| formula | space group | functional | result |
|---|---|---|---|
| La2HfO2N2 | Pbam | DFT (r2SCAN) | volume 15 Å³/atom |
| Ca2FeNiH6 | Fm-3m | hybrid DFT (HSE06) | calculated band gap 0.9 eV |